Computed values

## trigonal PbCd5S4Se2 [P3m1]
DFT-PBEsol results
hole mass (harmonic mean over directions): 0.375 m_e

## tetragonal intermetallic HfCr4Ga3 [P4/mmm]
PET-OMat-S (machine-learned potential) results
shear modulus (Hill average): 57.87 GPa
Young's modulus (Hill average): 148.1 GPa
elastic constant C11: 165.1 GPa
elastic constant C12: 107.3 GPa
elastic constant C13: 74.54 GPa
elastic constant C33: 167.4 GPa

## tetragonal chromium iron zinc nitride CrFe2ZnN [P4/mmm]
PBEsol+DMFT results
largest lasting moment of a d shell in the paramagnet: 1.251 μB
largest instantaneous moment of a d shell: 2.360 μB
mass enhancement of the quasiparticles: 2.870

## cubic Sc4NO3 [Pm-3m]
DFT-PBEsol results
remark: without LO-TO splitting
highest zone-center phonon: 498 cm⁻¹

## tetragonal intermetallic Zr2CdAl [P4/mmm]
DFT-PBEsol results
volume: 19.7 Å³ per atom

## MgHg2Te3 [Cc]
WC results
volume: 35.1 Å³ per atom

## Pt3Ir2CuAl6 [Cmmm]
DFT (r2SCAN) results
volume: 13.8 Å³ per atom

## MoN [P63/mmc], +4.5% shear strain between [0001] and [11-20]
DFT-PBEsol results
density of states within about 0.2 eV of the Fermi level: 0.395 states/eV per atom
energy relative to the unstrained cell: 14.74 meV/atom
shear stress: 10.65 GPa